Calculated properties

At the DFT-r2SCAN level, an O atom (bonded to 1 In, 1 Ga and 1 Zn; to 2 In, 1 Ga and 1 Zn without the defect; 1.93 Å from the defect) at an O vacancy with one H 3.2 Å away (charge -1; as H on metal; the missing O was bonded to 2 In, 1 Ga and 1 Zn; the metals nearest to the vacant site are Ga at 1.5 Å, In at 1.9 Å, In at 2.1 Å, Ga at 3.7 Å and In at 3.8 Å) in amorphous In-Ga-Zn-O (In:Ga:Zn = 4:1:1) (remark: not checked against measurements; a learned potential made the glass; it may ionize in a larger cell; metals trap two of the electrons, and in HSE06 such forms are almost never as stable as charge +1; includes a lasting rearrangement of the glass; without the cell's charged background, about 0.2 eV higher per unit of positive charge; with the core hole its sign may differ) shows an initial-state O 1s binding-energy shift (relative to its element's mean in the defect-free film) of 0.03 eV and an initial-state O 1s binding-energy shift (relative to the same atom without the defect) of -0.26 eV.

According to harmonic transition-state theory on RPBE//rev-vdW-DF2, the reaction AlH(Me-amd)* → Al(Me-amd)* + H* on Cu(111) (Me-amd: N,N'-dimethylacetamidinate) has a log10 of the forward rate constant in s⁻¹ (200 °C) of 13.0, a log10 of the forward rate constant in s⁻¹ (300 °C) of 13.1, a log10 of the forward rate constant in s⁻¹ (400 °C) of 13.1 and a log10 of the backward rate constant in s⁻¹ (300 °C, per site at unit coverages) of 11.1.

At the LAK on r2SCAN geometries level, an O atom (bonded to 1 In and 3 Zn; 3.10 Å from the defect) at an O vacancy (charge 0; the missing O was bonded to 1 In and 2 Zn; nearest metals In at 1.3 Å, Zn at 1.7 Å, Zn at 2.7 Å, Zn at 2.8 Å and Zn at 3.2 Å) in amorphous In-Ga-Zn-O (In:Ga:Zn = 5:1:6) (remark: such values missed their lab check; a learned potential made the glass; includes a lasting rearrangement of the glass) shows a quadrupole coupling C_Q of ¹⁷O of -1.65 MHz.

According to DD-r2SCAN, a complex of Cd incorporated on the Ga sublattice and a H interstitial defect (Cd_{Ga}–Hᵢ) in hexagonal GaN (most favourable atomic arrangement for each defect charge) (remark: not checked against measurements) has a relaxation volume (charge 0) of 11.0 Å³, a slope of the formation energy with tensile biaxial strain in the (001) plane (charge 0) of -204 meV/%, a slope of the formation energy with tensile strain under uniaxial stress along [100] (charge 0, minimum over orientations) of -94 meV/% and a slope of the formation energy with tensile strain under uniaxial stress along [100] (charge 0, maximum over orientations) of -56 meV/%.

At the DD-PBE0 on HSE06 geometries level, P on Si's site next to interstitial H in ZrSiO4 (I41/amd) (charge -1, spin 1/2, about C1 symmetry, nucleus: O with 1 Si at 1.61 Å and 2 Zr at 2.19 to 2.20 Å, 2.2 Å from the atom with the most spin) (remark: this charge is never the stable one) shows an isotropic ¹⁷O hyperfine coupling a of 5.67 MHz, an axial ¹⁷O hyperfine coupling b (A∥ = a + 2b) of -1.92 MHz and a net spin on the atom (in its Voronoi cell) of 0.041 electrons.

According to harmonic transition-state theory on optB88-vdW//rev-vdW-DF2, Si₃H₈(ads) → SiH₃SiH₂SiH₂(ads) + H(ads) on NbSi₂(101̄2) (Si termination, Br precoverage 6.5 nm⁻²) (supercell area of 1.53 nm²) (remark: the same calculation in rev-vdW-DF2 missed its lab check on clean surfaces' barriers; the surface itself rearranges; an adsorbed state may be short-lived; the layer rearranges into a higher form than its reference, and a lower one may exist; the barrier may be far too high, as the top wasn't joined to the reactant; getting through the layer probably has a higher barrier; no saddle, as the path falls straight to the products) has a log10 of the forward rate constant in s⁻¹ (200 °C) of 4.7, a log10 of the forward rate constant in s⁻¹ (300 °C) of 5.8, a log10 of the forward rate constant in s⁻¹ (400 °C) of 6.6 and a log10 of the backward rate constant in s⁻¹ (300 °C, per site at unit coverages) of 8.3.

According to r2SCAN+rVV10, an intact Hf–O bond near the interface of non-crystalline HfO₂ on a monolayer of MoS₂ (2.1 Å into the amorphous HfO2 from interface 1, total charge 0, reaction: Hf-O + HF → Hf-F + H-O) (remark: one path at one site in one model; not checked against measurements) has an energy of the final state relative to the neutral site alone and HF in the gas of -1.19 eV.

At the r2SCAN+rVV10//rev-vdW-DF2 level, cleavage of the Al–EtCp bond in adsorbed Al(CH₃CH(CH₂)CH₃)2(EtCp) to give Al(CH₃CH(CH₂)CH₃)2* + EtCp* on Ni₂Al₃(101̄1), Al-terminated (remark: this method puts whole depositions too far uphill; an adsorbate's ring lies on the surface, and has nearly left its metal) shows a reaction energy (each species adsorbed separately) of -0.69 eV.